First-principles data

* MgSiO3 glass, reaction Mg-O + NH3 → Mg-NH2 + H-O of one molecule with one Mg-O bond, single typical site, bond length 2.09 Å, first shell of target Mg: 5 O, of leaving O: 1 Si and 3 Mg, angles to the bond at O: 91°, 95°, 104°: PBE0-D3(BJ) on r2SCAN+rVV10 geometries (remark: barely checked against measurements; a learned potential made the glass; other bonds change too; probably about 0.2 eV too low, to judge by coupled cluster on molecules; the search is unsure in glasses with a metal; includes the molecule's move from another atom, where it may react more easily; a higher saddle may lie on the way) ΔE‡ relative to the molecule's lowest minimum beside the bond 0.55 eV